DFT results

We ran BLYP on Ru2RhAl3 in Cmmm and found that its formation energy is -0.83 eV/atom.

When Sn3SeS5 in R3 (under uniaxial strain of -2.25% in the [11-20] direction, other dimensions fixed) is calculated with HSE06+D3(BJ), the lowest optical phonon at the zone centre (negative if imaginary) is 72.03 cm⁻¹.